According to PBEsol+DMFT, CaTiO₃ (space group R3̄) has a largest persistent d-electron local moment in the paramagnet of 0.000 μ_B and a max. instantaneous d moment of 1.163 μ_B.
At the PBEsol+DMFT level, V2WMo (space group Fm-3m) shows a largest persistent d-electron local moment in the paramagnet of 0.081 μ_B, a max. instantaneous d moment of 1.794 μ_B and a quasiparticle mass enhancement of 1.132.
According to PBEsol+DMFT, CrGa (space group Cmcm) has a largest persistent d-electron local moment in the paramagnet of 1.351 μ_B, a max. instantaneous d moment of 2.456 μ_B and a quasiparticle mass enhancement of 2.646.
At the PBEsol+DMFT level, SrCuO2 (space group Cmcm) (at 5 GPa) shows a largest persistent d-electron local moment in the paramagnet of 0.788 μ_B and a max. instantaneous d moment of 0.919 μ_B.
At the PBEsol+DMFT level, TiCr₃N₄ (space group Pm3̄m) (remark: not the ground state) shows a largest persistent d-electron local moment in the paramagnet of 2.709 μ_B and a max. instantaneous d moment of 2.986 μ_B.
According to PBEsol+DMFT, Ti₂Mg (space group C2/m) has a largest persistent d-electron local moment in the paramagnet of 0.097 μ_B, a max. instantaneous d moment of 1.700 μ_B and a quasiparticle mass enhancement of 1.197.
According to PBEsol+DMFT, MoAlN₂ (space group I4₁/amd) has a largest persistent d-electron local moment in the paramagnet of 0.260 μ_B, a max. instantaneous d moment of 1.706 μ_B and a quasiparticle mass enhancement of 1.321.
According to PBEsol+DMFT, Sc₃Pd₂Ni (space group P4/mmm) has a largest persistent d-electron local moment in the paramagnet of 0.062 μ_B, a max. instantaneous d moment of 1.020 μ_B and a quasiparticle mass enhancement of 1.065.
At the PBEsol+DMFT level, C15 ZrCr2 (space group Fd-3m) shows a largest persistent d-electron local moment in the paramagnet of 0.207 μ_B, a max. instantaneous d moment of 2.086 μ_B and a quasiparticle mass enhancement of 1.255.
According to PBEsol+DMFT, Ti₃PtN (space group Pm3̄m) (on the lattice of Cr3PtN) has a largest persistent d-electron local moment in the paramagnet of 0.113 μ_B, a max. instantaneous d moment of 1.562 μ_B and a quasiparticle mass enhancement of 1.156.
At the PBEsol+DMFT level, Mn₄Al₃Si (space group P4/mmm) (+1.5% biaxial strain in the (001) plane) shows a largest persistent d-electron local moment in the paramagnet of 2.057 μ_B and a max. instantaneous d moment of 2.620 μ_B.
At the PBEsol+DMFT level, FeC₂N₂SeS (space group Cm) (remark: not the ground state) shows a largest persistent d-electron local moment in the paramagnet of 3.767 μ_B and a max. instantaneous d moment of 3.809 μ_B.
According to PBEsol+DMFT, Y4RuAg3 (space group P4/mmm) has a largest persistent d-electron local moment in the paramagnet of 0.035 μ_B, a max. instantaneous d moment of 1.454 μ_B and a quasiparticle mass enhancement of 1.017.
According to PBEsol+DMFT, Ta₂TiIr (space group Fm3̄m) has a largest persistent d-electron local moment in the paramagnet of 0.180 μ_B, a max. instantaneous d moment of 1.642 μ_B and a quasiparticle mass enhancement of 1.117.
At the PBEsol+DMFT level, NiAu (space group P4/nmm) (at 4 GPa) shows a largest persistent d-electron local moment in the paramagnet of 0.383 μ_B, a max. instantaneous d moment of 1.026 μ_B and a quasiparticle mass enhancement of 2.577.
At the PBEsol+DMFT level, CoSn₄ (space group Ccce) shows a largest persistent d-electron local moment in the paramagnet of 0.085 μ_B, a max. instantaneous d moment of 1.353 μ_B and a quasiparticle mass enhancement of 1.141.